{"formula": "BaLa2Cl8", "sg": "C2/m, No. 12", "xc": "r2SCAN meta-GGA", "E_f [eV atom⁻¹]": -2.8}
{"formula": "Y2Cr3O12", "sg": "I-4", "case": "no spin", "xc": "r²SCAN+U", "E_f [eV atom⁻¹]": -2.3}
{"formula": "Na7Au", "sg": "Fm-3m", "xc": "DFT (PBE)", "E_f [eV atom⁻¹]": 0.0}
{"formula": "Mn5Fe2S8", "sg": "P-4, No. 81", "xc": "r²SCAN+rVV10", "E_f [eV atom⁻¹]": -0.9}
{"formula": "barium tetraborate (BaB4O7)", "sg": "Pmn2_1, No. 31", "xc": "r2SCAN meta-GGA", "E_f [eV atom⁻¹]": -2.8}
{"formula": "YSc", "sg": "P-6m2, No. 187", "xc": "DFT (PBE)", "E_f [eV atom⁻¹]": 0.0}
{"formula": "NpTe2", "sg": "P4/nmm, No. 129", "xc": "r²SCAN+rVV10", "E_f [eV atom⁻¹]": -1.2}
{"formula": "CaGe2F6", "sg": "C2/c, No. 15", "xc": "DFT (PBE)", "E_f [eV atom⁻¹]": -2.7}
{"formula": "AgBI4", "sg": "I-4", "xc": "r2SCAN meta-GGA", "E_f [eV atom⁻¹]": -0.2}
{"formula": "K2Tl2Al3F13", "sg": "P2_1/c, No. 14", "xc": "r²SCAN+rVV10", "E_f [eV atom⁻¹]": -3.4}
{"formula": "K2RuSbO6", "sg": "R3", "xc": "r2SCAN meta-GGA", "E_f [eV atom⁻¹]": -1.6}
{"formula": "orthorhombic lanthanum indate", "xc": "HSE06 hybrid DFT", "E_f [eV atom⁻¹]": -2.6}